{"formula": "ordered GaSe0.75S0.25", "sg": "No. 186", "case": "-2.4% uniaxial strain parallel to [1-100]", "xc": "rev-vdW-DF2", "m_e* [m₀]": 0.13}
{"formula": "BaCuSeF", "sg": "P4/nmm", "xc": "r2SCAN", "m_e* [m₀]": 0.42}
{"formula": "Cd2Cu2Cs2Se3S", "sg": "No. 8", "xc": "PBEsol", "m_e* [m₀]": 0.28}
{"formula": "Bi2AuCuBa4", "sg": "No. 123", "xc": "HSE12s", "m_e* [m₀]": 0.15}
{"formula": "AuNa2K3O2Te", "sg": "No. 115", "xc": "r2SCAN", "m_e* [m₀]": 1.03}
{"formula": "selenium dioxide", "sg": "No. 19", "xc": "MGGAC", "remark": "doubtful", "m_e* [m₀]": 1.34}
{"formula": "C9H6FNO3S", "sg": "No. 2", "xc": "r2SCAN+D3(BJ)", "m_e* [m₀]": 3.24}
{"formula": "wurtzite zinc selenide", "case": "[11-20] axis strained by +3%, remaining dimensions unchanged", "experimental value": "unstrained ZnSe (cubic, F-43m): electron mass 0.17 m_e", "xc": "r2SCAN", "m_e* [m₀]": 0.12}
{"formula": "CuRbC2", "sg": "No. 131", "xc": "PBEsol", "m_e* [m₀]": 0.42}
{"formula": "WMoO6", "sg": "R3m", "case": "-1.5% biaxial strain in the (0001) plane", "xc": "mTASK", "m_e* [m₀]": 0.79}
{"formula": "C10H10At2N2Pd", "sg": "No. 12", "xc": "r2SCAN+rVV10", "remark": "doubtful", "m_e* [m₀]": 0.47}
{"formula": "TlBiF6", "sg": "No. 225", "case": "-2.4% uniaxial strain parallel to [001]", "xc": "HLE17", "m_e* [m₀]": 0.50}
{"formula": "Sr4PBr5", "sg": "No. 12", "xc": "PBEsol", "m_e* [m₀]": 0.50}
{"formula": "In2Se5", "sg": "No. 9", "case": "-1% uniaxial strain parallel to [100]", "xc": "HLE16", "m_e* [m₀]": 0.60}
{"formula": "ordered Mg0.2Hg0.8S", "sg": "No. 186", "xc": "r2SCAN", "remark": "doubtful: the gap is so narrow that the bands may be inverted", "m_e* [m₀]": 0.05}
{"formula": "CaOF", "sg": "No. 12", "case": "+3.6% isotropic strain within the (001) plane", "xc": "HSE06", "m_e* [m₀]": 0.93}
{"formula": "ordered PbS0.2Te0.8", "sg": "No. 166", "case": "+0.75% isotropic strain within the (11-20) plane", "xc": "r2SCAN", "m_e* [m₀]": 0.16}
{"formula": "indium vanadate", "sg": "No. 88", "xc": "SCAN", "m_e* [m₀]": 1.14}
{"formula": "Ca2SnSiP4", "sg": "I-4", "xc": "SOGGA11", "remark": "doubtful: it relaxed to a cell whose proportions differ from the given one's by over 8%", "m_e* [m₀]": 2.87}
{"formula": "MnPdO4", "sg": "P21/c", "xc": "r2SCAN", "m_e* [m₀]": 1.54}
{"formula": "ordered K0.4Li0.6Br", "sg": "No. 12", "xc": "r2SCAN", "m_e* [m₀]": 0.38}
{"formula": "Sn2Li4S5O", "sg": "No. 8", "xc": "HSE06", "m_e* [m₀]": 0.36}
{"formula": "C6H5NO3", "sg": "P21/m", "case": "at 2 GPa", "xc": "LDA", "m_e* [m₀]": 1.89}
{"formula": "C5H5NS3", "sg": "No. 2", "xc": "r2SCAN+D3(BJ)", "m_e* [m₀]": 1.08}
{"formula": "ordered SnSe0.5Te0.5", "sg": "No. 31", "case": "+2.4% uniaxial strain parallel to [100]", "xc": "rev-vdW-DF2", "m_e* [m₀]": 0.20}
{"formula": "sodium tantalate", "sg": "No. 221", "case": "constrained to the NaUO3 lattice", "xc": "PBEsol", "remark": "doubtful", "m_e* [m₀]": 0.46}
{"formula": "Pb2ZrSnO6", "sg": "Pmm2", "case": "+2% biaxial strain in the (001) plane, other dimensions held", "xc": "HSE06", "m_e* [m₀]": 0.37}
{"formula": "ZrW2Se8", "sg": "P-3m1", "xc": "mTASK", "remark": "doubtful", "m_e* [m₀]": 0.64}
{"formula": "α-nitrogen", "sg": "No. 205", "case": "[001], [110] shear strain component = +1.5%", "xc": "vdW-DF", "m_e* [m₀]": 1.90}
{"formula": "Ca2HfTiO6", "sg": "I4/m", "case": "at 3 GPa", "xc": "r2SCAN", "remark": "doubtful", "m_e* [m₀]": 1.06}
{"formula": "In2CaI4", "sg": "No. 12", "xc": "LDA", "m_e* [m₀]": 0.63}
{"formula": "Mg3ZnGe2Si2O12", "sg": "P1", "xc": "PBEsol", "m_e* [m₀]": 0.39}